MoSe<sub>2</sub>/WSe<sub>2</sub>/MoSe<sub>2</sub> trilayer with AbA CaC AbA stacking, stacking listed bottom to top, anions in uppercase, layers strained to a common in-plane lattice constant
functional: r²SCAN+rVV10
remark: not checked against measurements
interlayer distance between the facing atomic planes of layers 1 and 2 from the bottom: 3.263 angstrom
interlayer distance between the facing atomic planes of layers 2 and 3 from the bottom: 3.263 angstrom

diamond (C), substitutional Ti atom, charge -1, spin 1/2, about D2d symmetry, nucleus: C with 4 C at 1.54 Å, 4.36 Å from the atom with the most spin, mean of 8 alike
functional: r²SCAN on HSE06 geometries
remark: in a test radical the isotropic part was over 25% off the all-electron value
isotropic ¹³C hyperfine coupling constant: 3.12 MHz
dipolar ¹³C hyperfine coupling constant T (A∥ = a<sub>iso</sub> + 2T): 0.31 MHz

reaction CO* → C* + O* on Si-terminated C49-TiSi2(021) (axes a < c < b)
functional: rev-vdW-DF2
C-O bond length in the transition state (breaking bond): 1.80 angstrom
ν<sub>imag</sub> of the transition state (magnitude, slab frozen): 396 cm⁻¹
transition-state net Bader charge of the adsorbate: -2.78 e
zero-point energy correction to the forward activation energy: -0.06 eV

Si(NH<sub>2</sub>)<sub>3</sub>-NHSiH<sub>3</sub> + H2O reaction in aqueous solution (Si–N cleavage, silicon nitride cluster model), model with 3 extra explicit waters, reacting associatively in pure water
functional: ωB97M-V/SMD//B3LYP-D4
remark: this method missed its lab check; the change with temperature is unreliable; ωB97M-V's Si-N barriers are far below those from measured etch rates
activation free energy at 80 °C (largest rise from the reactants or any earlier minimum): 86.1 kJ mol⁻¹
log10 k (Eyring, per bond, k in s⁻¹, 80 °C, pure water): 0.1
activation free energy at 160 °C (largest rise from the reactants or any earlier minimum): 99.3 kJ mol⁻¹
log10 k (Eyring, per bond, k in s⁻¹, 160 °C, pure water): 1.0

OH-terminated 4H-SiC(0001) (one OH per surface Si) with 6.1 OH/nm² replaced by Cl, in-plane supercell area: 0.98 nm2
functional: HSE06//r²SCAN+rVV10
remark: on the hexagonally stacked one of this polytype's two terraces; r2SCAN+rVV10 missed its lab check on level shifts; the starting surface has a lower form
E<sub>HOMO</sub> of the slab's top half (vs. vacuum level): -7.01 eV
lowest unoccupied state in the upper half of the slab, referenced to the vacuum level: -3.67 eV

silicon (110) surface, fully hydrogen-terminated with one H per top Si atom, after adsorbing 4.8 HCl per nm², in-plane supercell area: 1.25 nm2
functional: HSE06//r²SCAN+rVV10
remark: a rebuilt layer, which a real surface needn't reach; r2SCAN+rVV10 missed its lab check on level shifts
E<sub>HOMO</sub> of the slab's top half (vs. vacuum level): -5.98 eV
lowest unoccupied state in the upper half of the slab, referenced to the vacuum level: -4.21 eV

TiN in Fm-3m, O trapped at a vacancy of Ti, O coordination: 3 Ti + 4 N, incl. E<sub>f</sub>(V_Ti) vs. elemental Ti, O source: H<sub>2</sub>O, H<sub>2</sub> released
functional: RPBE on rescaled r²SCAN geometries
remark: not checked against measurements
solution energy without ZPE correction: 6.76 eV
solution energy including r2SCAN zero-point energy: 6.57 eV

1T-HfS<sub>2</sub> in P-3m1, H substitutional on S, atoms exchanged with reservoirs of the pure elements
functional: rev-vdW-DF2 with HSE06 band edges
remark: not checked against measurements
ΔH<sub>f</sub> (E<sub>F</sub> = E<sub>VBM</sub> + E<sub>g</sub>/2): 2.09 eV
q minimizing the formation energy E<sub>f</sub>(q) at E<sub>F</sub> = E<sub>g</sub>/2 above the VBM: 1 e

dissociative electron ionisation of an isolated GeH<sub>2</sub>(CO) molecule giving neutral GeH(CO), H⁺ and 2 outgoing electrons
functional: r²SCAN-D4//ωB97X-D3(BJ)
remark: not checked against measurements
E<sub>th</sub> (thermochemical, 0 K): 16.20 eV

dissociation of adsorbed C<sub>2</sub>H<sub>2</sub> into 2 adsorbed CH on Ir(111) at a B precoverage of 23.3 nm⁻², periodic surface cell of 1.03 square nanometres
functional: r²SCAN+rVV10//rev-vdW-DF2
remark: the same calculation in rev-vdW-DF2 missed its lab check on clean surfaces' barriers; the surface itself rearranges; the layer rearranges into a higher form than its reference, and a lower one may exist; the saddle has no imaginary mode on a rigid slab; the search may have missed a lower arrangement of the layer
E<sub>a</sub> from the adsorbed reactant: 1.58 eV

amorphous InGaZnO4 (cooled at 3 K/ps), In atom (bonded to 6 O; 2.81 Å from the defect) at an O vacancy holding two H (charge +2; as one H on metal and a hydroxyl; the missing O was bonded to 3 In and 1 Zn; nearest metals In at 2.1 Å, In at 2.1 Å, In at 2.6 Å, Zn at 2.7 Å and Ga at 3.2 Å)
functional: DFT-r2SCAN
remark: not checked against measurements; a learned potential made the glass; without the cell's charged background, about 0.2 eV higher per unit of positive charge; with the core hole its sign may differ
initial-state indium 1s core-electron binding energy minus its mean value in the film without defects: -0.15 eV
initial-state indium 1s core-electron binding energy minus that of the same atom without the defect: 0.18 eV

decomposition of surface-bound MoCl<sub>4</sub> to surface-bound MoCl<sub>3</sub> and Cl on Mo(110) with 6.2 coadsorbed O atoms per nm², periodic surface cell of 1.12 square nanometres
functional: optB88-vdW//rev-vdW-DF2
remark: the same calculation in rev-vdW-DF2 missed its lab check on clean surfaces' barriers; the layer rearranges into a higher form than its reference, and a lower one may exist
transition-state energy referenced to the vapor-phase reactant: -4.11 eV
transition-state energy relative to that on the clean surface, both referenced to the gas phase: 1.36 eV